With r2SCAN shifted to the HSE06 gap, we obtain for RbBa₂Mg₂F₉ (R3m, #160) a photon energy at which the direct absorption coefficient reaches 1 μm⁻¹ of 9.49 eV, a theoretical onset energy in excess of the band gap E_g of 0.02 eV, a photon energy at which the direct absorption coefficient reaches 10 μm⁻¹ of 10.26 eV, an α_dir(589 nm) of 0.00 per μm and an ideal solar conversion efficiency of a 0.5 micron thick PV cell without phonon-assisted absorption of 0.0 %. With r2SCAN shifted to the HSE06 gap, we obtain for Y2O2(CO3) (Ama2) a photon energy at which the direct absorption coefficient reaches 1 μm⁻¹ of 6.51 eV, a theoretical onset energy in excess of the band gap E_g of 0.35 eV, a photon energy at which the direct absorption coefficient reaches 10 μm⁻¹ of 7.22 eV, an α_dir(589 nm) of 0.00 per μm and an ideal solar conversion efficiency of a 0.5 micron thick PV cell without phonon-assisted absorption of 0.0 %. Calculations on SbO₂(OH) (Fdd2, #43) with r2SCAN shifted to the HSE06 gap yield a photon energy at which the direct absorption coefficient reaches 1 μm⁻¹ of 4.08 eV, a theoretical onset energy in excess of the band gap E_g of 0.92 eV, a photon energy at which the direct absorption coefficient reaches 10 μm⁻¹ of 4.96 eV, an α_dir(589 nm) of 0.00 per μm and an ideal solar conversion efficiency of a 0.5 micron thick PV cell without phonon-assisted absorption of 0.1 %. With r2SCAN shifted to the HSE06 gap, we obtain for Dy2Hf2Mo7O28 (C2/c) (remark: 4f levels left out) a photon energy at which the direct absorption coefficient reaches 1 μm⁻¹ of 5.11 eV, a theoretical onset energy in excess of the band gap E_g of 0.44 eV, a photon energy at which the direct absorption coefficient reaches 10 μm⁻¹ of 5.41 eV, an α_dir(589 nm) of 0.00 per μm and an ideal solar conversion efficiency of a 0.5 micron thick PV cell without phonon-assisted absorption of 0.0 %. Calculations on Rb₂PbW₃O₁₂ (R3̄m, #166) with r2SCAN shifted to the HSE06 gap yield a photon energy at which the direct absorption coefficient reaches 1 μm⁻¹ of 3.92 eV, a theoretical onset energy in excess of the band gap E_g of 0.10 eV, a photon energy at which the direct absorption coefficient reaches 10 μm⁻¹ of 4.00 eV, an α_dir(589 nm) of 0.00 per μm and an ideal solar conversion efficiency of a 0.5 micron thick PV cell without phonon-assisted absorption of 0.1 %. With r2SCAN shifted to the HSE06 gap, we obtain for SrAlB₃O₇ (Cmme, #67) a photon energy at which the direct absorption coefficient reaches 1 μm⁻¹ of 7.75 eV, a theoretical onset energy in excess of the band gap E_g of 0.31 eV, a photon energy at which the direct absorption coefficient reaches 10 μm⁻¹ of 9.81 eV, an α_dir(589 nm) of 0.00 per μm and an ideal solar conversion efficiency of a 0.5 micron thick PV cell without phonon-assisted absorption of 0.0 %. With r2SCAN+rVV10 shifted to the HSE06 gap, we obtain for CN3SO2F3 (P21/c) a photon energy at which the direct absorption coefficient reaches 1 μm⁻¹ of 6.30 eV, a theoretical onset energy in excess of the band gap E_g of 0.08 eV, a photon energy at which the direct absorption coefficient reaches 10 μm⁻¹ of 6.33 eV, an α_dir(589 nm) of 0.00 per μm and an ideal solar conversion efficiency of a 0.5 micron thick PV cell without phonon-assisted absorption of 0.0 %. Calculations on Cs₂KBi₂Cl₉ (P321, #150) with r2SCAN shifted to the HSE06 gap+SOC yield a photon energy at which the direct absorption coefficient reaches 1 μm⁻¹ of 3.12 eV, a theoretical onset energy in excess of the band gap E_g of 0.15 eV, a photon energy at which the direct absorption coefficient reaches 10 μm⁻¹ of 3.28 eV, an α_dir(589 nm) of 0.00 per μm and an ideal solar conversion efficiency of a 0.5 micron thick PV cell without phonon-assisted absorption of 3.1 %.